formula	symmetry	functional	remark	highest-frequency Γ mode without LO–TO splitting [cm^-1]
orthorhombic ordered CaZr0.5Ti0.5O3	Pmm2	PBE	without LO-TO splitting	743